DFT results

At the r²SCAN level, Ti5Ge4 in P41212 shows an electron occupation of the 3d subshell per titanium atom of 3.0, a centre of gravity of the occupied Ti 3d states with respect to the Fermi energy of -1.64 eV, an electron occupation of the 4s subshell per germanium atom of 1.4, a centre of gravity of the occupied Ge 4s states with respect to the Fermi energy of -9.14 eV, an electron occupation of the 4p subshell per germanium atom of 3.1 and a centre of gravity of the occupied Ge 4p states with respect to the Fermi energy of -3.16 eV.
At the r²SCAN level, Nb2BSb in P63/mmc shows an electron occupation of the 4d subshell per niobium atom of 4.2, a centre of gravity of the occupied Nb 4d states with respect to the Fermi energy of -2.80 eV, an electron occupation of the 2p subshell per boron atom of 2.5, a centre of gravity of the occupied B 2p states with respect to the Fermi energy of -2.97 eV, an electron occupation of the 5s subshell per antimony atom of 1.5 and a centre of gravity of the occupied Sb 5s states with respect to the Fermi energy of -10.07 eV.
According to r²SCAN, the hafnium titanium copper germanide HfTiCu2Ge4 in P4mm, #99 has an electron occupation of the 4s subshell per germanium atom of 1.4, a centre of gravity of the occupied Ge 4s states with respect to the Fermi energy of -8.80 eV, an electron occupation of the 4p subshell per germanium atom of 2.9 and a centre of gravity of the occupied Ge 4p states with respect to the Fermi energy of -3.43 eV.
According to r²SCAN, LaCrO4Cl in C2/m, #12 has an electron occupation of the 5d subshell per lanthanum atom of 1.1, a centre of gravity of the occupied La 5d states with respect to the top of the valence band of -2.96 eV, an electron occupation of the 4f subshell per lanthanum atom of 0.2, a centre of gravity of the occupied La 4f states with respect to the top of the valence band of -2.01 eV, an electron occupation of the 3d subshell per chromium atom of 3.8 and a centre of gravity of the occupied Cr 3d states with respect to the top of the valence band of -4.44 eV.
At the r2SCAN+rVV10 level, HgC3NH4Br2 in P-1, #2 shows an electron occupation of the 2p subshell per nitrogen atom of 3.6, a centre of gravity of the occupied N 2p states with respect to the top of the valence band of -4.36 eV, an electron occupation of the 1s subshell per hydrogen atom of 0.7, a centre of gravity of the occupied H 1s states with respect to the top of the valence band of -5.40 eV, an electron occupation of the 5d subshell per mercury atom of 9.9 and a centre of gravity of the occupied Hg 5d states with respect to the top of the valence band of -5.65 eV.
At the r²SCAN level, the Sc-Pd-Al compound Sc4Pd9Al24 in P-1, #2 shows an electron occupation of the 3d subshell per scandium atom of 2.0, a centre of gravity of the occupied Sc 3d states with respect to the Fermi energy of -1.80 eV, an electron occupation of the 4d subshell per palladium atom of 9.3, a centre of gravity of the occupied Pd 4d states with respect to the Fermi energy of -4.52 eV, an electron occupation of the 3p subshell per aluminum atom of 2.2 and a centre of gravity of the occupied Al 3p states with respect to the Fermi energy of -3.61 eV.
According to r2SCAN+rVV10, C15H17NO4 in P-1 has an electron occupation of the 2p subshell per carbon atom of 2.8, a centre of gravity of the occupied C 2p states with respect to the top of the valence band of -5.12 eV, an electron occupation of the 1s subshell per hydrogen atom of 0.6, a centre of gravity of the occupied H 1s states with respect to the top of the valence band of -6.42 eV, an electron occupation of the 2p subshell per oxygen atom of 4.7 and a centre of gravity of the occupied O 2p states with respect to the top of the valence band of -4.30 eV.
According to r²SCAN, the La-Au-In compound La2AuIn7 in P4mm, #99 has an electron occupation of the 5s subshell per indium atom of 1.1, a centre of gravity of the occupied In 5s states with respect to the Fermi energy of -6.19 eV, an electron occupation of the 5p subshell per indium atom of 2.1 and a centre of gravity of the occupied In 5p states with respect to the Fermi energy of -3.45 eV.
According to r²SCAN, BaVSeS2 in Amm2, #38 has an electron occupation of the 3p subshell per sulfur atom of 4.8 and a centre of gravity of the occupied S 3p states with respect to the Fermi energy of -2.86 eV.
According to r²SCAN, the zirconium chromium boride ZrCrB4 in Pbam, #55 has an electron occupation of the 4d subshell per zirconium atom of 2.9, a centre of gravity of the occupied Zr 4d states with respect to the Fermi energy of -4.15 eV, an electron occupation of the 3d subshell per chromium atom of 5.1, a centre of gravity of the occupied Cr 3d states with respect to the Fermi energy of -2.98 eV, an electron occupation of the 2p subshell per boron atom of 2.5 and a centre of gravity of the occupied B 2p states with respect to the Fermi energy of -5.41 eV.
At the r²SCAN level, Zn4O3S in I-42m, #121 shows an electron occupation of the 3d subshell per zinc atom of 9.9, a centre of gravity of the occupied Zn 3d states with respect to the top of the valence band of -5.18 eV, an electron occupation of the 2p subshell per oxygen atom of 5.4, a centre of gravity of the occupied O 2p states with respect to the top of the valence band of -3.14 eV, an electron occupation of the 3p subshell per sulfur atom of 5.3 and a centre of gravity of the occupied S 3p states with respect to the top of the valence band of -2.34 eV.
According to r2SCAN+rVV10, the potassium lead tin bromide KPbSnBr6 in P-31c, #163 has an electron occupation of the 3p subshell per potassium atom of 6.0, a centre of gravity of the occupied K 3p states with respect to the top of the valence band of -13.29 eV, an electron occupation of the 6s subshell per lead atom of 2.0, a centre of gravity of the occupied Pb 6s states with respect to the top of the valence band of -7.30 eV, an electron occupation of the 6p subshell per lead atom of 1.3 and an electron occupation of the 5s subshell per tin atom of 1.6.
According to r²SCAN, the Mg-Ag-Sn compound MgAg8Sn2 in Immm, #71 has an electron occupation of the 4d subshell per silver atom of 9.8, a centre of gravity of the occupied Ag 4d states with respect to the Fermi energy of -5.04 eV, an electron occupation of the 5s subshell per tin atom of 1.7, a centre of gravity of the occupied Sn 5s states with respect to the Fermi energy of -7.19 eV, an electron occupation of the 5p subshell per tin atom of 3.0 and a centre of gravity of the occupied Sn 5p states with respect to the Fermi energy of -3.05 eV.
According to r²SCAN, Pd6SnSbTe in I4mm, #107 has an electron occupation of the 4d subshell per palladium atom of 9.3, a centre of gravity of the occupied Pd 4d states with respect to the Fermi energy of -3.10 eV, an electron occupation of the 5s subshell per tin atom of 1.4, a centre of gravity of the occupied Sn 5s states with respect to the Fermi energy of -7.99 eV, an electron occupation of the 5p subshell per tin atom of 2.5 and a centre of gravity of the occupied Sn 5p states with respect to the Fermi energy of -4.33 eV.
According to r²SCAN, the Sc-Ag-In compound Sc3Ag2In3 in P-62m, #189 has an electron occupation of the 3d subshell per scandium atom of 1.8, a centre of gravity of the occupied Sc 3d states with respect to the Fermi energy of -1.74 eV, an electron occupation of the 4d subshell per silver atom of 9.7, a centre of gravity of the occupied Ag 4d states with respect to the Fermi energy of -5.68 eV, an electron occupation of the 5s subshell per indium atom of 1.2 and a centre of gravity of the occupied In 5s states with respect to the Fermi energy of -5.78 eV.
According to r²SCAN, Ba2B4Se13 in P2_1/c, #14 has an electron occupation of the 5p subshell per barium atom of 6.0, a centre of gravity of the occupied Ba 5p states with respect to the top of the valence band of -13.04 eV, an electron occupation of the 2p subshell per boron atom of 2.4, an electron occupation of the 4p subshell per selenium atom of 4.3 and a centre of gravity of the occupied Se 4p states with respect to the top of the valence band of -2.84 eV.
According to r2SCAN+rVV10, UO2(H2PO2)2·H2O in P2_1/c, #14 has an electron occupation of the 3p subshell per phosphorus atom of 1.9, a centre of gravity of the occupied P 3p states with respect to the top of the valence band of -4.79 eV, an electron occupation of the 2p subshell per oxygen atom of 4.8 and a centre of gravity of the occupied O 2p states with respect to the top of the valence band of -2.36 eV.
According to r²SCAN, the Ni-Ga-Al compound Ni5GaAl2 in I4/mmm, #139 has an electron occupation of the 3p subshell per aluminum atom of 2.4 and a centre of gravity of the occupied Al 3p states with respect to the Fermi energy of -4.58 eV.
According to r2SCAN+rVV10, C7H6AgF3N4O3S in P2_1, #4 has an electron occupation of the 4d subshell per silver atom of 9.8, a centre of gravity of the occupied Ag 4d states with respect to the top of the valence band of -2.12 eV, an electron occupation of the 2p subshell per carbon atom of 2.6, a centre of gravity of the occupied C 2p states with respect to the top of the valence band of -5.67 eV, an electron occupation of the 2p subshell per oxygen atom of 4.8 and a centre of gravity of the occupied O 2p states with respect to the top of the valence band of -3.90 eV.
At the r²SCAN level, the barium lanthanum nickel silicide BaLaNi4Si2 in P-6m2, #187 shows an electron occupation of the 5p subshell per barium atom of 6.0, a centre of gravity of the occupied Ba 5p states with respect to the Fermi energy of -13.87 eV, an electron occupation of the 5d subshell per lanthanum atom of 2.1, a centre of gravity of the occupied La 5d states with respect to the Fermi energy of -2.53 eV, an electron occupation of the 4f subshell per lanthanum atom of 0.2 and a centre of gravity of the occupied La 4f states with respect to the Fermi energy of -1.83 eV.
At the r2SCAN+rVV10 level, Na4In3SbSe8 in R-3m, #166 shows an electron occupation of the 4p subshell per selenium atom of 4.8 and a centre of gravity of the occupied Se 4p states with respect to the top of the valence band of -2.48 eV.
According to r2SCAN+rVV10, the potassium calcium terbium bromide KCaTbBr6 in P-31c, #163 has an electron occupation of the 3p subshell per potassium atom of 6.0, a centre of gravity of the occupied K 3p states with respect to the top of the valence band of -11.58 eV, an electron occupation of the 5d subshell per terbium atom of 1.7, an electron occupation of the 4p subshell per bromine atom of 5.6 and a centre of gravity of the occupied Br 4p states with respect to the top of the valence band of -1.03 eV.
According to r²SCAN, Y2Ag2In in P4/mbm has an electron occupation of the 4d subshell per yttrium atom of 2.1, a centre of gravity of the occupied Y 4d states with respect to the Fermi energy of -2.01 eV, an electron occupation of the 4d subshell per silver atom of 9.7, a centre of gravity of the occupied Ag 4d states with respect to the Fermi energy of -5.46 eV, an electron occupation of the 5s subshell per indium atom of 1.3 and a centre of gravity of the occupied In 5s states with respect to the Fermi energy of -5.61 eV.
At the r²SCAN level, Ni2Zn2Al in Imma shows an electron occupation of the 3d subshell per nickel atom of 9.0, a centre of gravity of the occupied Ni 3d states with respect to the Fermi energy of -2.20 eV, an electron occupation of the 3d subshell per zinc atom of 10, a centre of gravity of the occupied Zn 3d states with respect to the Fermi energy of -7.47 eV, an electron occupation of the 3p subshell per aluminum atom of 2.8 and a centre of gravity of the occupied Al 3p states with respect to the Fermi energy of -4.06 eV.
According to r²SCAN, the La-Ni-Cu-Al compound LaNi3CuAl in P-6m2, #187 has an electron occupation of the 3d subshell per copper atom of 9.7, a centre of gravity of the occupied Cu 3d states with respect to the Fermi energy of -3.34 eV, an electron occupation of the 3p subshell per aluminum atom of 2.4 and a centre of gravity of the occupied Al 3p states with respect to the Fermi energy of -3.35 eV.
According to r²SCAN, the Y-Sc-Cu compound YSc2Cu3 in P4/mmm, #123 has an electron occupation of the 4d subshell per yttrium atom of 2.3, a centre of gravity of the occupied Y 4d states with respect to the Fermi energy of -2.02 eV, an electron occupation of the 3d subshell per scandium atom of 1.9, a centre of gravity of the occupied Sc 3d states with respect to the Fermi energy of -1.90 eV, an electron occupation of the 3d subshell per copper atom of 9.7 and a centre of gravity of the occupied Cu 3d states with respect to the Fermi energy of -3.32 eV.
According to r2SCAN+rVV10, ordered Mg0.75Zn0.25Te in P-43m, #215 has an electron occupation of the 3d subshell per zinc atom of 10, a centre of gravity of the occupied Zn 3d states with respect to the top of the valence band of -6.31 eV, an electron occupation of the 5s subshell per tellurium atom of 1.9, a centre of gravity of the occupied Te 5s states with respect to the top of the valence band of -10.19 eV, an electron occupation of the 5p subshell per tellurium atom of 5.3 and a centre of gravity of the occupied Te 5p states with respect to the top of the valence band of -1.60 eV.
According to r²SCAN, Ca2CuGa3Ge4 in P-4m2 has an electron occupation of the 3d subshell per copper atom of 9.8, a centre of gravity of the occupied Cu 3d states with respect to the Fermi energy of -3.24 eV, an electron occupation of the 4s subshell per gallium atom of 1.1, a centre of gravity of the occupied Ga 4s states with respect to the Fermi energy of -7.32 eV, an electron occupation of the 4p subshell per gallium atom of 2.3 and a centre of gravity of the occupied Ga 4p states with respect to the Fermi energy of -4.67 eV.
At the r2SCAN+rVV10 level, the rubidium thallium protactinium bromide Rb2TlPaBr8 in P2/m, #10 shows an electron occupation of the 4p subshell per rubidium atom of 6.0, a centre of gravity of the occupied Rb 4p states with respect to the top of the valence band of -10.23 eV, an electron occupation of the 6s subshell per thallium atom of 2.0, a centre of gravity of the occupied Tl 6s states with respect to the top of the valence band of -3.82 eV, an electron occupation of the 6p subshell per thallium atom of 0.7 and an electron occupation of the 6d subshell per protactinium atom of 2.6.
At the r²SCAN level, the strontium copper silver arsenide SrCuAgAs2 in P4/nmm, #129 shows an electron occupation of the 3d subshell per copper atom of 9.8, a centre of gravity of the occupied Cu 3d states with respect to the Fermi energy of -2.81 eV, an electron occupation of the 4d subshell per silver atom of 9.8, a centre of gravity of the occupied Ag 4d states with respect to the Fermi energy of -5.33 eV, an electron occupation of the 4s subshell per arsenic atom of 1.8 and a centre of gravity of the occupied As 4s states with respect to the Fermi energy of -11.04 eV.
At the r²SCAN level, the Tb-Ga compound TbGa2 in P6/mmm, #191 shows an electron occupation of the 5d subshell per terbium atom of 2.0, a centre of gravity of the occupied Tb 5d states with respect to the Fermi energy of -2.04 eV, an electron occupation of the 4s subshell per gallium atom of 0.9, a centre of gravity of the occupied Ga 4s states with respect to the Fermi energy of -7.24 eV, an electron occupation of the 4p subshell per gallium atom of 2.3 and a centre of gravity of the occupied Ga 4p states with respect to the Fermi energy of -2.82 eV.
According to r²SCAN, Na2Cd3Si3O10 in C2/c has an electron occupation of the 4d subshell per cadmium atom of 9.9, a centre of gravity of the occupied Cd 4d states with respect to the top of the valence band of -6.11 eV, an electron occupation of the 3p subshell per silicon atom of 0.9, a centre of gravity of the occupied Si 3p states with respect to the top of the valence band of -4.14 eV, an electron occupation of the 2p subshell per oxygen atom of 5.2 and a centre of gravity of the occupied O 2p states with respect to the top of the valence band of -2.51 eV.